First-principles data

## amorphous InGaZnO4 of low density (5.53 g/cm³), O atom (of those within 4 Å) whose 1s level changes most at an O vacancy (charge +2)
LAK ΔSCF on r²SCAN geometries results
remark: not checked against measurements; a learned potential made the glass; without the cell's charged background, about 0.2 eV higher per unit of positive charge; some sites include a lasting rearrangement of the glass
average O 1s binding energy shift of 32 sites with respect to the O average in the defect-free film: 0.46 eV
lowest of 32 site-resolved oxygen 1s binding-energy shifts, with the oxygen mean in the defect-free film taken as zero: -0.92 eV
XPS binding-energy shift of O 1s from the oxygen average in the defect-free film (highest value among 32 sites): 1.55 eV
mean O 1s binding-energy shift of the 5 sites coordinated by 2 In and 1 Ga, referenced to the mean for O in the defect-free film: 0.14 eV
mean O 1s binding energy of the 3 sites bound to 2 In, 1 Ga and 1 Zn minus that of all O atoms in the defect-free film: 0.68 eV
mean O 1s binding energy of the 4 sites bound to 1 In, 1 Ga and 1 Zn minus that of all O atoms in the defect-free film: 0.31 eV